First-principles data

crystal  theory  result
Si hopping along Si⁰-Si¹⁺-O at a Si(110)/SiO2 interface, model A (entry 60: Si-Si 2.45 Å, Si-O-Si 150°) at -0.1% strain  PET-MAD (a learned potential)  formation energy E_f relative to the atom in bulk crystalline Si 3.00 eV; energy after the jump minus energy before -0.811 eV
2-fold supercell of a Σ3(112) tungsten boundary whose tight-site atom is replaced by Si  r2SCAN (relaxing)  energy of segregation per defect -0.416 eV; GB energy 0.547 J m⁻²; volume expansion per unit boundary area 0.620 Å; specific grain boundary resistance 1.578 fΩ m²
In for Si in plane 1 (site 2, with 1 Ti, 1 Ge and 3 Si as neighbours) at a contact of amorphous Ti0.50(Si,Ge)0.50 on Si0.5Ge0.5, wide sample 9  a tunnelling model on r2SCAN (unrelaxed)  log10(contact resistivity in ohm-cm²) -9.19
a Σ5(310) grain boundary in Mo with S for its tight atom, in a 3-fold cell  PET-MAD (a learned potential)  energy of segregation per defect -0.51 eV; volume expansion per unit boundary area 0.505 Å